When diffusion of the pair of substitutional Cl and a vacancy on Cu sites along the (101)[010] symmetric tilt grain boundary in θ-CuAl2 is calculated with r2SCAN (remark: not checked against measurements; the defect's lowest form includes an antisite, and might come apart; a lower structure of the clean boundary exists), the defect formation energy at the boundary minus that of the same defect in bulk CuAl2 is -1.46 eV.